Formula	System	Theory	Remark	Overall mean magnitude of the ¹¹⁵In NMR quadrupolar coupling C_Q [MHz]	¹¹⁵In QCC C_Q (mean magnitude over the 7 atoms with an oxygen coordination number of 5) [MHz]	¹¹⁵In QCC C_Q (mean magnitude over the 16 atoms with an oxygen coordination number of 6) [MHz]
amorphous InGaZnO₄ (a-InGaZnO₄)	24 In atoms, sample 6, generated by quenching, no defect introduced	r2SCAN with semicore states	such values missed their lab check, which had only other elements; a learned potential made the glass	208	234	189